First-principles data

Q: What does r2SCAN give for Sr3Ir2O7 (space group Ccce) (-2% uniaxial strain parallel to [100])?
A: The V/N is 13 Å³/atom.

Q: What does r2SCAN give for Sr2HfTiO6 (space group I4/m)?
A: The V/N is 13 Å³/atom.